At the BEEF-vdW level, tetragonal HfNb₂CN₂ (I4mm, No. 107) shows a density of states within about 0.4 eV of the Fermi level of 0.300 states/eV per atom.
At the HSE level, a neutral V_Ag center in rhombohedral Mg₄Ag₃ (R3̄, No. 148) (calculated in a cell of 28 atoms) (remark: doubtful) shows a density of states within about 0.4 eV of the Fermi level of 0.293 states/eV per atom.
According to HSEsol, triclinic SnSi₆C₂Ge₅ (P1, No. 1) has a density of states within about 0.4 eV of the Fermi level of 0.070 states/eV per atom.
At the r²SCAN level, a Te_Bi center in hexagonal Ba₅Bi₃ (P6₃/mcm, No. 193) (site fraction 1/12) shows a density of states within about 0.4 eV of the Fermi level of 0.430 states/eV per atom.